formula  space group  system  method  remark  result  measured
orthorhombic AsSeSn  Pnna, No. 52  -  LDA  -  harmonic average of the effective mass of holes over crystal directions 0.576 m_0  -
PS3F  Pc  +1.2% biaxial strain in the (100) plane  r2SCAN+D3(BJ)  -  harmonic average of the effective mass of holes over crystal directions 1.227 m_0; energy difference ΔE with respect to the unstrained lattice 0.283 meV per atom; average in-plane stress (tensile positive) 0.290 GPa  -
trigonal Bi₂Te₃  P-3m1, No. 164  (0001) biaxial strain, ε∥ = +2%, ε⊥ = 0  rev-vdW-DF2  -  harmonic average of the effective mass of holes over crystal directions 0.278 m_0; energy difference ΔE with respect to the unstrained lattice 5.281 meV per atom; average in-plane stress (tensile positive) 1.392 GPa  unstrained Bi2Te3 (R-3m): hole mass 0.2 m_e (300 K)
tetragonal At₂Mg  I-42d, No. 122  -  r2SCAN+rVV10  doubtful  harmonic average of the effective mass of holes over crystal directions 0.839 m_0  -
monoclinic GaLiSTe  Cc, No. 9  -  LAK  doubtful  harmonic average of the effective mass of holes over crystal directions 0.835 m_0  -
ZrW2S8  P-3m1  -  MS1  -  harmonic average of the effective mass of holes over crystal directions 0.747 m_0  -
Ga₂InSe₂Te  -  sheet, +3% in-plane uniaxial strain perpendicular to the shortest lattice vector  LDA  -  harmonic average of the effective mass of holes over crystal directions 0.216 m_0; energy difference ΔE with respect to the unstrained lattice 5.384 meV per atom; uniaxial stress (tension positive) 1.732 N/m  -
cubic Al₂RuTi  F-43m, No. 216  biaxial ε∥ = +2.25%, (111) plane  MVS  -  harmonic average of the effective mass of holes over crystal directions 0.621 m_0  -
trigonal AgCl₆CoCs₂  P-3m1, No. 164  -  PBEsol  -  harmonic average of the effective mass of holes over crystal directions 3.335 m_0; arithmetic mean of the Voigt and Reuss shear moduli 5.49 GPa; Young's modulus E in the Hill approximation 14.00 GPa; elastic constant C11 25.52 GPa; elastic constant C12 7.69 GPa  -
rhombohedral BaGe₇P₁₂  R-3, No. 148  -  PBEsol  -  harmonic average of the effective mass of holes over crystal directions 0.429 m_0; arithmetic mean of the Voigt and Reuss shear moduli 34.17 GPa; Young's modulus E in the Hill approximation 82.10 GPa; elastic constant C11 104.9 GPa; elastic constant C12 21.51 GPa  -
cubic Ag₃FO₄S  P-43m, No. 215  (001) biaxial strain, ε∥ = -3.6%, ε⊥ = 0  r2SCAN  -  harmonic average of the effective mass of holes over crystal directions 1.303 m_0; energy difference ΔE with respect to the unstrained lattice 21.58 meV per atom; average in-plane stress (tensile positive) -7.101 GPa  -
CH4N2O  Pnma  -  rVV10  -  harmonic average of the effective mass of holes over crystal directions 3.614 m_0  -
triclinic MgO₈Sb₄  P-1, No. 2  -  r2SCAN+D3(BJ)  -  harmonic average of the effective mass of holes over crystal directions 1.428 m_0  -
orthorhombic CSe₂  Pnma, No. 62  -  r2SCAN+D3(BJ)  -  harmonic average of the effective mass of holes over crystal directions 1.141 m_0  -
tetragonal AuBa₄Bi₂Cu  P4/mmm, No. 123  -  r2SCAN  -  harmonic average of the effective mass of holes over crystal directions 0.159 m_0  -
cubic ordered Zr₀.₇₅Ti₀.₂₅O₂  P-43m, No. 215  -  r2SCAN-L  doubtful  harmonic average of the effective mass of holes over crystal directions 2.503 m_0  -